r2SCAN+rVV10 predicts that a suspended 6-cation-layer-thick TiO2 membrane cut parallel to the (001) plane of anatase (I41/amd) (at -2% biaxial strain, bare) (remark: not checked against measurements; the k-mesh can miss a band edge) has an electron affinity from the bulk CBM, averaged over both surfaces of 4.64 eV. r2SCAN+rVV10 predicts that a free-standing (110) film of 3 cation layers cut from α-PbO2-type (Pbcn) SnO2 (indexed on a 4.7 × 5.7 × 5.2 Å cell, bare) (remark: not checked against measurements; the k-mesh can miss a band edge) has an electron affinity from the bulk CBM, averaged over both surfaces of 5.81 eV. one-shot HSE06 on r2SCAN+rVV10 orbitals and geometries predicts that a vacuum-separated HfO2 (101) slab containing 8 cation planes and constructed from the non-centrosymmetric orthorhombic structure (space group Pca2_1) (polar axis c, with 3 H2O taken up on each face per 36 Å² cell) (remark: not checked against measurements; it may have no barrier to the lower form; sensitive to the arrangement of H; only metastable; the k-mesh can miss a band edge) has an Eea relative to the bulk conduction-band edge (positively polarised face) of -0.98 eV and a χ (bulk CBM, P⁻ surface) of 2.12 eV. HSE06 on r2SCAN+rVV10 geometries predicts that a free-standing (010) film of 6 cation layers cut from polar orthorhombic (Pca21) Hf0.5Zr0.5O2 (polar axis c, Hf and Zr in alternate planes, with 2 × (O replaced by 2 F) on each face per 27 Å² cell) (remark: not checked against measurements; it may have no barrier to the lower form; only metastable; the k-mesh can miss a band edge) has an electron affinity from the bulk CBM, averaged over both surfaces of 2.82 eV. one-shot HSE06 on r2SCAN+rVV10 orbitals and geometries gives a freestanding (111) film of cubic-phase CeO2 (fluorite, space group Fm-3m) with a thickness of 5 cation layers (with 1 × (O replaced by 2 F) on each face per 51 Å² cell) (remark: not checked against measurements; one-shot gaps come out too wide in this compound; the k-mesh can miss a band edge) an Eea averaged over the two sides of 3.90 eV and a computed VBM–CBM gap (counting any surface states) of 4.37 eV. one-shot HSE06 on r2SCAN+rVV10 orbitals and geometries predicts that a free-standing (01-12) film of 8 cation layers cut from α (corundum, R-3c) Al2O3 (indexed on a 4.8 × 4.8 × 13.0 Å cell, bare) (remark: not checked against measurements; the k-mesh can miss a band edge) has an electron affinity from the bulk CBM, averaged over both surfaces of -0.04 eV. r2SCAN+rVV10 gives a free-standing rutile (P42/mnm) GeO2(101) slab with 5 cation layers (bare) (remark: not checked against measurements; the k-mesh can miss a band edge) an electron affinity from the bulk CBM, averaged over both surfaces of 5.33 eV. r2SCAN+rVV10 predicts that a free-standing (110) film of 8 cation layers cut from polar orthorhombic (Pca21) ZrO2 (polar axis c, with 1 × (3 O replaced by 2 N) on each face per 37 Å² cell) (remark: not checked against measurements; the k-mesh can miss a band edge) has an electron affinity from the bulk CBM, averaged over both surfaces of 1.57 eV.